First-principles data

When the (107) facet of ZnPt$_{4}$S$_{5}$ (zinc platinum sulfide) in I$\bar{4}$m2 is calculated with DFT (r2SCAN) (remark: may be polar), the E$_{surf}$ is 1.0 J m⁻².

When V4S7 in P21/m is calculated with DFT (r2SCAN), the heat of formation is -1.1 eV atom⁻¹.

When the (010) facet of MgCd$_{2}$ZnSb$_{4}$ (magnesium cadmium zinc antimonide) in Pc is calculated with DFT (r2SCAN), the IP is 4.6 eV.

When IrSiP in Pmn2$_{1}$ is calculated with hybrid DFT (HSE06), the calculated E$_{gap}$ is 0.5 eV.

When Ca2LuInTe4 in Cmmm is calculated with DFT (r2SCAN), the bulk modulus B$_{0}$ is 38 GPa.

We ran r²SCAN+rVV10 on HgSn$_{3}$SbAs in P2$_{1}$/m and found that its density is 7.90 g/cm3, its decomposition energy (negative if stable) is 69 meV atom⁻¹, its cohesive energy E$_{c}$ is 2.80 eV atom⁻¹ and its DOS at the Fermi level is 0.40 per eV per atom.

We ran HSE06 with spin-orbit coupling where it matters, averaged at 300 K, over all directions on Cd$_{4}$Te$_{3}$S in R3m (carriers: both) and found that its HSE06 mean hole effective mass m$_{h}$* is 0.33 m0.

When the (01-15) surface of Ta3N in R-3c is calculated with DFT (r2SCAN), the E$_{surf}$ is 2.8 J m⁻².

We ran r²SCAN+rVV10 on Zn2BeSe3 in Cmc21 and found that its heat of formation is -0.9 eV atom⁻¹.

We ran HSE06 with spin-orbit coupling on Li4Tl(CN2)2(NH2) in Cmm2 and found that its HSE06 single-axis weight of the spin polarisation at the bottom of the conduction band is 65 %, its HSE06 spin splitting at the conduction band minimum is 0.000 meV, its HSE06+SOC band gap is 3.04 eV, its HSE06 VB-edge uniaxial spin fraction is 93 %, its spin splitting at the top of the valence band with the HSE06 hybrid functional is 14 meV and its linear-in-k spin-splitting parameter of the valence band edge from HSE06 is 0.17 eV Å.

When the (110) facet of intermetallic Pd$_{3}$CuZn$_{5}$ in I4mm is calculated with DFT (r2SCAN), the work function φ is 4.7 eV.

We ran DFT (r2SCAN) on intermetallic MnAuSn in F$\bar{4}$3m and found that its calculated E$_{gap}$ is 0.0 eV.

We ran hybrid DFT (HSE06) on CeHf$_{2}$GeO$_{8}$ in I$\bar{4}$2m and found that its calculated E$_{gap}$ is 3.6 eV.

We ran DFT (r2SCAN) on Cd$_{2}$Nb$_{2}$O$_{7}$ (cadmium niobium oxide) in Fd$\bar{3}$m (gap: HSE06, wavelength: 589, thickness: 500) and found that its calculated Kane parameter E$_{p}$ for the transition across the lowest direct bandgap is 3.16 eV.

When CaZnO2 in R-3m is calculated with hybrid DFT (HSE06), the calculated E$_{gap}$ is 4.5 eV.

When intermetallic LaBi$_{2}$ in Pnnm is calculated with r²SCAN+rVV10, the heat of formation is -0.9 eV atom⁻¹.

Measurements on NiTe (P63/mmc) find a density of 8.47 g/cm³ (imgreite, calculated from X-ray cell) and a cohesive energy of 660 kJ/mol (heats of formation). When NiAs-type NiTe in P63/mmc is calculated with r²SCAN+rVV10, the density is 8.59 g/cm3, the decomposition energy (negative if stable) is 35 meV atom⁻¹, the cohesive energy E$_{c}$ is 3.88 eV atom⁻¹ and the DOS at the Fermi level is 0.65 per eV per atom.

When CsHoCoSe$_{3}$ (cesium holmium cobalt selenide) in Cmcm is calculated with r²SCAN+rVV10 (remark: 4f levels left out), the calculated E$_{gap}$ is 1.0 eV.

We ran Boltzmann equation in r²SCAN+U, with Al's mass set to 175 on delafossite CuAlO2 in R-3m (temperature: 300, mass of: Al, mass: 175.0) and found that its fraction of κ$_{L}$ due to wave-like tunneling at room temperature from the r2SCAN+U Boltzmann transport equation with one element's atomic mass altered is 0.26 %, its τ$_{4ph}$⁻¹/τ$_{tot}$⁻¹ of heat-carrying modes (300 K, BTE, r²SCAN+U, modified mass for one element) is 12.2 %, its κ-weighted median phonon MFP at room temperature with mass substitution on one element (Boltzmann transport, r2SCAN with Hubbard U) is 220.1 nm, its r²SCAN+U phonon BTE thermal conductivity in the a direction at room temperature with a modified mass for one atomic species is 33.01 W m-1 K-1, its κ$_{lat}$,b(300 K) from r²SCAN+U BTE calculations with the mass of one atomic species changed is 33.01 W m-1 K-1 and its κ$_{ph}$ ∥ c (300 K, phonon BTE, r2SCAN+U, mass of one atomic species changed) is 45.57 W m-1 K-1.

We ran r²SCAN+U on Cu$_{4}$CoTa$_{3}$O$_{12}$ (copper cobalt tantalum oxide) in R3 and found that its density is 8.03 g/cm3.

When MoRe$_{4}$Si$_{3}$ (molybdenum rhenium silicide) in I4/mcm is calculated with DFT-PBEsol, the bulk modulus B$_{0}$ is 303 GPa.

When CuGe2O5 in Pmma is calculated with hybrid DFT (HSE06), the net magnetic moment μ is 0.0 μB per atom.

When CsAcSiO$_{4}$ in P2$_{1}$2$_{1}$2$_{1}$ is calculated with hybrid DFT (HSE06), the calculated minimum direct band gap is 6.44 eV and the calculated SOC-corrected band gap is 6.41 eV.

We ran r²SCAN+rVV10 on Nb$_{3}$TeIBr$_{3}$Cl$_{3}$ in Cm and found that its average volume per atom is 27 Å^3/atom.